Computed values

CoNi2 (I4/mmm, No. 139), +1% biaxial strain parallel to (001), zero out-of-plane strain by mBEEF => electronic density of states near the Fermi level (within about 0.2 eV) 0.746 states/eV per atom, mean Fermi velocity ⟨vF⟩ 3.989 10⁵ m/s, DOS spin polarization near EF -58.89 %, highest spin magnetic moment among all atomic sites 1.933 Bohr magnetons, strain energy 3.225 meV/atom, ⟨σ∥⟩ (tension positive) 4.580 GPa